Simulation summary

HISS+SOC gives MoAu2Ag (P4/mmm) an electronic DOS in a window of about ±0.2 eV centered on the Fermi energy of 0.460 states/eV per atom and an avg. Fermi velocity vF of 4.907 10⁵ m/s.
r2SCAN predicts that PtPdTi6 (Pm-3, no. 200) (+2.25% biaxial strain parallel to (110)) has an electronic DOS in a window of about ±0.2 eV centered on the Fermi energy of 1.215 states/eV per atom, an E_strain of 9.099 meV per atom and a direction-averaged in-plane stress σip (positive for tension) of 4.025 GPa.
HSE06 gives YPd (Cmcm) (-2.4% uniaxial strain along [010]) an electronic DOS in a window of about ±0.2 eV centered on the Fermi energy of 0.536 states/eV per atom, an avg. Fermi velocity vF of 5.565 10⁵ m/s, an E_strain of 3.243 meV per atom and a σ (uniaxial, tension positive) of -1.991 GPa.
r2SCAN-L gives GaAg3Ba (I4mm, no. 107) an electronic DOS in a window of about ±0.2 eV centered on the Fermi energy of 0.523 states/eV per atom.
SCAN+rVV10 predicts that Zn4AuZr (P6/mmm, no. 191) has an electronic DOS in a window of about ±0.2 eV centered on the Fermi energy of 0.357 states/eV per atom.
r2SCAN predicts that CuAuCa2P2 (P-6m2, no. 187) (+0.5% biaxial strain parallel to (10-10)) has an electronic DOS in a window of about ±0.2 eV centered on the Fermi energy of 0.179 states/eV per atom, an E_strain of 0.429 meV per atom and a direction-averaged in-plane stress σip (positive for tension) of 0.701 GPa.
r2SCAN+D3(BJ) gives Zn2Zr6P (P-62m, no. 189) an electronic DOS in a window of about ±0.2 eV centered on the Fermi energy of 1.187 states/eV per atom.
r2SCAN gives Sc2Al2BiSb (I4mm) an electronic DOS in a window of about ±0.2 eV centered on the Fermi energy of 0.403 states/eV per atom.
PBEsol gives AlHg2 (P2_1/m, no. 11) an electronic DOS in a window of about ±0.2 eV centered on the Fermi energy of 0.360 states/eV per atom.
r2SCAN gives Mg3Y2Lu (P4/mmm) an electronic DOS in a window of about ±0.2 eV centered on the Fermi energy of 1.077 states/eV per atom, a Hill shear modulus of 27.39 GPa, a Hill-averaged Young's modulus of 68.30 GPa, a second-order elastic constant C11 of 60.09 GPa, a second-order elastic constant C12 of 36.68 GPa and a second-order elastic constant C13 of 37.46 GPa.
LAK predicts that orthorhombic NiGe (Pnma) has an electronic DOS in a window of about ±0.2 eV centered on the Fermi energy of 0.297 states/eV per atom.
r2SCAN+D3(BJ)-ATM gives GaScAg (P6_3/mmc, no. 194) an electronic DOS in a window of about ±0.2 eV centered on the Fermi energy of 0.602 states/eV per atom.
PBEsol predicts that Zn5TeSe4 (Immm, no. 71) has an electronic DOS in a window of about ±0.2 eV centered on the Fermi energy of 0.251 states/eV per atom.
TPSS gives NbPtSi (P4/nmm) an electronic DOS in a window of about ±0.2 eV centered on the Fermi energy of 0.506 states/eV per atom.
HISS predicts that Al3Rh2Ti (P4/mmm, no. 123) has an electronic DOS in a window of about ±0.2 eV centered on the Fermi energy of 0.268 states/eV per atom, a Hill shear modulus of 102.4 GPa, a Hill-averaged Young's modulus of 257.3 GPa, a second-order elastic constant C11 of 336.3 GPa, a second-order elastic constant C12 of 83.76 GPa and a second-order elastic constant C13 of 136.2 GPa.
HSE12s predicts that SnNiAu2 (P4/mmm, no. 123) has an electronic DOS in a window of about ±0.2 eV centered on the Fermi energy of 0.329 states/eV per atom and an avg. Fermi velocity vF of 9.916 10⁵ m/s.
HSE06 predicts that PtRuZrSc (F-43m, no. 216) (+1% biaxial strain parallel to (001)) has an electronic DOS in a window of about ±0.2 eV centered on the Fermi energy of 0.522 states/eV per atom, an avg. Fermi velocity vF of 5.506 10⁵ m/s and a direction-averaged in-plane stress σip (positive for tension) of -1.000 GPa.
SCAN predicts that TiMo3CN (Imm2) has an electronic DOS in a window of about ±0.2 eV centered on the Fermi energy of 0.456 states/eV per atom.
HSE12s+SOC gives ZnAl (Cm, no. 8) an electronic DOS in a window of about ±0.2 eV centered on the Fermi energy of 0.276 states/eV per atom.
HSE06 gives SrNiAgZn2 (Cmcm) an electronic DOS in a window of about ±0.2 eV centered on the Fermi energy of 0.408 states/eV per atom.
PBEsol predicts that SnPd2Cu (Fm-3m, no. 225) has an electronic DOS in a window of about ±0.2 eV centered on the Fermi energy of 0.385 states/eV per atom and an avg. Fermi velocity vF of 9.127 10⁵ m/s.
r2SCAN+rVV10 gives antiperovskite Mn4N (Pm-3m) an electronic DOS in a window of about ±0.2 eV centered on the Fermi energy of 0.856 states/eV per atom, a spin polarisation of the electronic states near the Fermi level of -63.11 % and a maximum atom-resolved spin moment of 3.890 μ_B. Measurements on Mn4N (Pm-3m) find an ordered moment of 3.9 μB (for Mn, corner Mn site).
r2SCAN gives Mo4W3Nb2 (P-3m1, no. 164) (-0.5% biaxial strain parallel to (0001)) an electronic DOS in a window of about ±0.2 eV centered on the Fermi energy of 0.431 states/eV per atom, an E_strain of 1.059 meV per atom and a direction-averaged in-plane stress σip (positive for tension) of -2.018 GPa.
LDA gives FeIr2Rh (I-4m2) (at 2 GPa) an electronic DOS in a window of about ±0.2 eV centered on the Fermi energy of 1.188 states/eV per atom, an avg. Fermi velocity vF of 4.038 10⁵ m/s, a spin polarisation of the electronic states near the Fermi level of -6.92 % and a maximum atom-resolved spin moment of 1.493 μ_B.
BEEF-vdW predicts that AgAu2Mg3 (P4/mmm, no. 123) has an electronic DOS in a window of about ±0.2 eV centered on the Fermi energy of 0.305 states/eV per atom.
HSEsol+SOC gives CuGaW2O6 (R3) an electronic DOS in a window of about ±0.2 eV centered on the Fermi energy of 0.349 states/eV per atom.
r2SCAN gives Sn4SSe2Te (R3m, no. 160) (lattice parameters set to Ge4SSe2Te values) an electronic DOS in a window of about ±0.2 eV centered on the Fermi energy of 0.146 states/eV per atom.
MS1 predicts that Ti6CO2 (P-31m, no. 162) has an electronic DOS in a window of about ±0.2 eV centered on the Fermi energy of 0.753 states/eV per atom.
TASK predicts that Cu2AgSbTe4 (I-42m, no. 121) has an electronic DOS in a window of about ±0.2 eV centered on the Fermi energy of 0.158 states/eV per atom.
OFR2 predicts that HfNbMo3 (R3m) (on the lattice of TaNbMo3) has an electronic DOS in a window of about ±0.2 eV centered on the Fermi energy of 0.682 states/eV per atom.
LAK gives 3R-tantalum disulfide (ε_[0001] = -2%, uniaxial) an electronic DOS in a window of about ±0.2 eV centered on the Fermi energy of 0.729 states/eV per atom and an avg. Fermi velocity vF of 2.740 10⁵ m/s.
PBEsol predicts that Rh3TaTi4 (P4/mmm, no. 123) (lattice parameters set to Ti4TaCu3 values) has an electronic DOS in a window of about ±0.2 eV centered on the Fermi energy of 1.105 states/eV per atom.